We ran SevenNet-0 (machine-learned potential) on HgCdSTe in R3m (remark: without LO-TO splitting) and found that its highest zone-center phonon is 232 cm-1. When RuZr4 in R-3m is calculated with GGA-PBEsol (remark: without LO-TO splitting), the highest zone-center phonon is 195 cm-1. When Mo4Al2Nb3 in P-3m1 is calculated with GGA-PBEsol (remark: without LO-TO splitting), the highest zone-center phonon is 311 cm-1. We ran PET-OMat-S (machine-learned potential) on Sn2Ge2SSeTe2 in R3m (remark: without LO-TO splitting) and found that its highest zone-center phonon is 214 cm-1. We ran GGA-PBEsol on Cd3SbCl3 in Pm (remark: without LO-TO splitting) and found that its highest zone-center phonon is 245 cm-1. When Mn3HgS2Se2 in R3m is calculated with SevenNet-0 (machine-learned potential) (remark: without LO-TO splitting), the highest zone-center phonon is 275 cm-1. We ran MACE-MPA-0 (machine-learned potential) on Fe5Co2 in C2/m (remark: without LO-TO splitting) and found that its highest zone-center phonon is 278 cm-1. When VCr2InB4 in Pmmm is calculated with HSE (remark: without LO-TO splitting), the highest zone-center phonon is 904 cm-1. We ran PET-OMAD-S (machine-learned potential) on VYSrBaO6 in I-4 (remark: without LO-TO splitting) and found that its highest zone-center phonon is 768 cm-1. We ran HSE06+D3(BJ) on C10H4Br4N2 in Cc (at 4 GPa) (remark: without LO-TO splitting) and found that its highest zone-center phonon is 3275 cm-1. We ran GGA-PBEsol on Sc5AsO4 in Immm (remark: without LO-TO splitting) and found that its highest zone-center phonon is 486 cm-1. When Ni2Au3Ca in P6/mmm is calculated with SevenNet-0 (machine-learned potential) (remark: without LO-TO splitting), the highest zone-center phonon is 257 cm-1. When C7H5IO2 in P21 is calculated with rVV10 (remark: without LO-TO splitting), the highest zone-center phonon is 3107 cm-1. When In2Al4As3Bi3 in P3m1 is calculated with GGA-PBEsol (remark: without LO-TO splitting), the highest zone-center phonon is 343 cm-1. When Cu8PtCo2 in C2/m is calculated with MACE-MPA-0 (machine-learned potential) (remark: without LO-TO splitting), the highest zone-center phonon is 223 cm-1. We ran MACE-MPA-0 (machine-learned potential) on NbGeO4 in I-4 (remark: without LO-TO splitting) and found that its highest zone-center phonon is 588 cm-1. We ran r²SCAN on PbGe3 in P-4m2 (cell parameters taken from SnGe3) (remark: without LO-TO splitting) and found that its highest zone-center phonon is 264 cm-1. When Hg3Cd3Se5Te in P3m1 is calculated with r²SCAN (remark: without LO-TO splitting), the highest zone-center phonon is 188 cm-1. We ran MACE-MPA-0 (machine-learned potential) on Ti5P6 in Cmmm (remark: without LO-TO splitting) and found that its highest zone-center phonon is 385 cm-1. We ran MEAM (force field) on CoFe6Mn in P4/mmm (remark: without LO-TO splitting) and found that its highest zone-center phonon is 285 cm-1. We ran GGA-PBEsol on Cs3AlF6 in I4/m (remark: without LO-TO splitting) and found that its highest zone-center phonon is 541 cm-1. We ran PET-OMAD-S (machine-learned potential) on Cs2TlCl3 in Immm (remark: without LO-TO splitting) and found that its highest zone-center phonon is 125 cm-1. We ran PET-OMat-S (machine-learned potential) on PbAu in P63/mmc (remark: without LO-TO splitting) and found that its highest zone-center phonon is 102 cm-1. We ran PET-MAD-S 1.6 (machine-learned potential) on Ta3W2Mo in Cmmm (remark: without LO-TO splitting) and found that its highest zone-center phonon is 206 cm-1.